Simulation summary

[PET-OMat-S (machine-learned potential)] monoclinic ZrS2 (P2_1/c): volume = 21.0 Å^3/atom
[r²SCAN] SnGe (P63mc): unit cell dimension a = 4.322 Å, cell length c = 7.117 Å
[r²SCAN] rhombohedral ordered Hf0.2Ti0.8N (R-3m), S_N defect (site 3 of 3), dopant: S, 20%: unit cell dimension a = 3.084 Å, cell length c = 39.91 Å, avg. dopant–NN distance (6 neighbors) = 2.571 Å, relative variation of the volume per atom = 10.36 %
[PW91] ZnO (10-10), film thickness 5.6 Å: surface energy γ = 1.00 J/m^2
[GGA-PBE] cubic ordered Sc0.75Al0.25N (Pm-3m): volume = 10.9 Å^3/atom
[HSE06@PBE] rhombohedral Na2TaNbO6 (R3): computed maximum gap around the Fermi energy = 6.224 eV, computed HOMO-LUMO gap = 6.224 eV
[GGA-PBEsol] trigonal B3PSb2 (P3m1), V_P (q = 0) defect, biaxially strained by +1% in the (0001) plane ({111} in cubic notation), cell of 54 atoms: mean outward relaxation of the nearest neighbours around the defect = 0.313 Å, maximum host-atom displacement = 0.443 Å
[PBE+D4] rhombohedral Al2CS (11-20) (R-3m), film thickness 4.8 Å: electron work function = 4.11 eV
[GGA-PBEsol] YInN2 (P4/mmm), (110) surface, 7.2 Å film: surface energy γ = 0.95 J/m^2
[WC] InGa2N3 (P3m1), neutral In vacancy (site 1 of 2), 36-atom cell (remark: doubtful): total spin magnetic moment of the cell = 0.081 μ_B, highest spin magnetic moment among all atomic sites = 0.033 μ_B
[GGA-PBE] rhombohedral Ga3PO7 (R3m), Li_i (q = 0) defect, 33-atom host supercell, chemical potentials taken from the elemental phases (remark: doubtful: it includes the strain energy of another functional's geometry): energy of formation = 0.90 eV
[GGA-PBEsol] orthorhombic ordered Sc0.5Ga0.5N (Pmc2_1): unit cell dimension a = 3.352 Å, cell parameter along the b axis = 5.918 Å, cell length c = 5.100 Å, ρ = 4.684 g/cm^3, mean nearest-neighbour (NN) spacing = 1.978 Å, minimum interatomic distance = 1.932 Å
[GGA-PBE] trigonal ordered InAs0.5Sb0.5 (P3m1), V_In (q = 0) defect (next to 1 As and 3 Sb), 36-atom host supercell, chemical potentials taken from the elemental phases: energy of formation = 1.96 eV
[PW91] trigonal ZrTi2N3 (10-10) (P-3m1), film thickness 5.3 Å: electronic DOS in a window of about ±0.2 eV centered on the Fermi energy = 0.521 states/eV per atom
[GGA-PBEsol] rhombohedral MgPdO2 (10-10) (R-3m), film thickness 3.5 Å: electron work function = 4.92 eV
[GGA-PBEsol] InSc2N3 (Amm2), Pb substituting for In (site 1 of 2), 1 in 4: unit cell dimension a = 4.589 Å, cell parameter along the b axis = 3.750 Å, cell length c = 19.50 Å, avg. dopant–NN distance (5 neighbors) = 2.310 Å, relative variation of the volume per atom = 2.242 %
[GGA-PBEsol] bcc Fe (111), film thickness 7.2 Å: spin polarization near the Fermi level = 1.59 %, highest spin magnetic moment among all atomic sites = 2.751 μ_B
[LDA] HgSiN2 (P3m1), (11-20) surface, 9.4 Å film (remark: doubtful: the cells may differ in a second way, such as a distortion that only some of them made, so their differences needn't come from the stated change): electron affinity χ = 4.20 eV
[LDA] trigonal TaNbCN (11-20) (P3m1), film thickness 6.0 Å (remark: doubtful: it includes the strain energy of another functional's geometry): surface energy γ = 3.55 J/m^2
[rVV10] Ge7C (P3m1), Bi substituting for Ge (site 2 of 7), 14.3% Bi: electronic DOS in a window of about ±0.4 eV centered on the Fermi energy = 0.352 states/eV per atom
[TPSS] tetragonal ordered Mo0.5W0.5S3 (P4cc) (remark: doubtful: it includes the strain energy of another functional's geometry): ΔHf = -0.26 eV atom⁻¹
[PET-OMat-S (machine-learned potential)] In5PAs4 (R3m): C44 = 23.37 GPa, ν_VRH = 0.272, Vickers hardness (empirical model) = 4.052 GPa, vL (polycrystal) = 4.065 km/s, isotropic aggregate VS = 2.276 km/s, Debye temperature derived from elastic moduli = 245.5 K
[GGA-PBE] monoclinic ordered KCl0.6Br0.4 (C2/m), S_Cl defect (site 2 of 2), dopant: S, 16.7%: total spin magnetic moment of the cell = 1 μ_B
[GGA-PBEsol] orthorhombic P2Te3 (010) (Pnma), film thickness 3.8 Å: ionization energy = 5.03 eV